At the RPBE level, Cu on Rh(111) at 10000 Pa and 190 °C (remark: counted from water less hydrogen) shows an energy of oxygen in the adsorbed state of 0.72 eV.
According to VASP (RPBE), Ru(0001), 300 °C, 100 Pa (remark: counted from water less hydrogen) has an energy of oxygen in the adsorbed state of -0.21 eV.
According to VASP (RPBE), Rh₃Pt/Ru(0001) under −2% strain at 250 °C and 1000 Pa (remark: counted from water less hydrogen) has an energy of oxygen in the adsorbed state of 0.97 eV.
According to VASP (RPBE), Pt(111) at +2% strain, 110 °C, 10000 Pa (remark: counted from water less hydrogen) has an energy of oxygen in the adsorbed state of 1.14 eV.
According to our DFT code (PBE), Pt on Ru(0001) at 100 Pa and 250 °C (remark: counted from water less hydrogen) has an energy of oxygen in the adsorbed state of 1.87 eV.
According to VASP (RPBE), Os(0001) at +1% strain, 25 °C, 10 Pa (remark: counted from water less hydrogen) has an energy of oxygen in the adsorbed state of 0.00 eV.
At the VASP (RPBE) level, Cu/Ru(0001) at −1% strain, 200 °C, 10 Pa (remark: counted from water less hydrogen) shows an energy of oxygen in the adsorbed state of 0.81 eV.
According to our DFT code (PBE), Os/Rh(111) with an interlayer of Ir (190 °C, 10000 Pa) (remark: counted from water less hydrogen) has an energy of oxygen in the adsorbed state of -0.08 eV.
According to VASP (RPBE), the −0.4%-strained Os/Ru(0001) surface at 5 Pa and 105 °C (remark: counted from water less hydrogen) has an energy of oxygen in the adsorbed state of 0.03 eV.
According to our DFT code (PBE), Ir₃Au/Ru(0001) under −1% strain at 170 °C and 10000 Pa (remark: counted from water less hydrogen) has an energy of oxygen in the adsorbed state of 0.93 eV.
At the DFT code (PBE) level, Pt/Rh(111) at −1% strain, 150 °C, 10000 Pa (remark: counted from water less hydrogen) shows an energy of oxygen in the adsorbed state of 1.98 eV.
At the DFT code (PBE) level, Rh(111) (ε = −1%, T = 135 °C, p = 100 Pa) (remark: counted from water less hydrogen) shows an energy of oxygen in the adsorbed state of 0.69 eV.
According to our DFT code (PBE), Os₃Pt/Ru(0001) at 300 °C and 100 Pa (remark: counted from water less hydrogen) has an energy of oxygen in the adsorbed state of -0.21 eV.
According to RPBE, Ir/Ru(0001) with an interlayer of Re (45 °C, 100 Pa) (remark: counted from water less hydrogen) has an energy of oxygen in the adsorbed state of 1.29 eV.
According to VASP (RPBE), Au3Pd/Pd/Pt(111) at +1.5% strain, 400 °C, 10000 Pa (remark: counted from water less hydrogen) has an energy of oxygen in the adsorbed state of 2.38 eV.
At the RPBE level, Ir₃Ru/Ru(0001) under −1.2% strain at 85 °C and 10000 Pa (remark: counted from water less hydrogen) shows an energy of oxygen in the adsorbed state of 0.80 eV.
At the DFT code (PBE) level, Os₃Au/Os(0001) at 400 °C and 10000 Pa (remark: counted from water less hydrogen) shows an energy of oxygen in the adsorbed state of -0.34 eV.